Simulation summary

GGA-PBEsol gives CaMg2Bi2 in No. 164 ([0001] axis strained by +3%, remaining dimensions unchanged) a min. optical phonon freq. at Γ (imag. as negative) of 54.84 cm-1.
GGA-PBEsol predicts that Y3MnB7 in Cmcm has a mass density of 5.376 g cm⁻³, a mean nearest-neighbour (NN) spacing of 2.039 Å, an a-axis length of 3.398 Å, a unit-cell edge length b of 15.63 Å, a unit cell dimension c of 9.241 Å and an average Mn-site bond length (10 nearest neighbors) of 2.258 Å.
DFT-LDA gives ordered Ga0.5Al1.5BP3 in No. 157 an electron band mass of 0.36 m₀.
GGA-PBE gives Sc2Y3AlN6 in No. 10 (remark: doubtful: the gap is so narrow that the bands may be inverted) an electron band mass of 0.24 m₀.
PET-OMat-S (machine-learned potential) gives HfNbO4 in No. 115 a cell volume per atom of 11.1 Å³ per atom.
r2SCAN+rVV10 gives NbWS4 in No. 187 a min. optical phonon freq. at Γ (imag. as negative) of 25.28 cm-1.
PET-OMat-S (machine-learned potential) gives ordered Ba0.5Sr0.5HfO3 in No. 123 (uniaxially strained by +1% along [110]) (remark: doubtful: the cells may differ in a second way, such as a distortion that only some of them made, so their differences needn't come from the stated change) a cell volume per atom of 14.6 Å³ per atom.
r²SCAN predicts that Hf3Si3N8 in P-6 has a cell volume per atom of 13.4 Å³ per atom.
HSE06@PBE gives InPO3 in R3m a computed lowest direct bandgap of 2.134 eV.
GGA-PBE gives KIn2CP in No. 99 a computed VBM–CBM gap of 0.00 eV.
GGA-PBE predicts that Mg3Pd3As4 in No. 215 (uniaxially strained by +0.8% along [111]) has an average DOS within approximately ±0.2 eV of the Fermi level of 0.535 states/eV per atom.
PET-OMat-S (machine-learned potential) predicts that RhCo in R-3m has a cell volume per atom of 12.7 Å³ per atom.
PET-OMat-S (machine-learned potential) gives AgV2Sb3 in P-4m2 a bulk modulus B of 98 GPa.
PET-OMat-S (machine-learned potential) predicts that ordered Sc0.5In0.5N in No. 166 (remark: without LO-TO splitting) has a maximum zone-center phonon frequency (no LO-TO splitting) of 546 cm-1.
DFT-LDA gives Na4SnS4 in No. 114 a m_h* (harmonic average over directions) of 0.907 m₀.
HSE06@PBE gives BaSrF2Cl2 in Imma (+1% uniaxial strain along [010], other dimensions held) a computed lowest direct bandgap of 7.097 eV.